DFT results

HSE06 gives an O vacancy near the interface of amorphous SiO2 on amorphous InGaZnO4 (model 2) (1.8 Å into the amorphous SiO2 from interface 2) (remark: one site in one model; a metastable level; this method missed its lab check) a Fermi level above the amorphous InGaZnO4 VBM at which charge states +1 and 0 have equal formation energy of 2.20 eV.
HSE06 gives O-site N with added H close to the a-Al2O3/a-InGaZnO4 interface (distance from interface 1 into the amorphous InGaZnO4: 2.5 Å) (remark: one site in one model; a metastable level; the glass itself may hold the carrier; the passivant doesn't stay bonded at the defect; its depth differs with its charge; this method missed its lab check) a Fermi level above the amorphous InGaZnO4 VBM at which charge states +2 and +1 have equal formation energy of 1.95 eV.